First-principles data

According to r2SCAN meta-GGA, ScNiP(101) surface [Pnma, #62] (NSP calculation) has a work function of 3.12 eV.
According to r2SCAN meta-GGA, the (110) surface of MnFeAl4 [P4/mmm] has a work function of 4.35 eV.
According to r2SCAN meta-GGA, NiPd3(001) surface [P4/nmm, #129] has a work function of 5.09 eV.
According to r2SCAN meta-GGA, ZrW2B3(010) surface [Cmcm, #63] has a work function of 3.68 eV.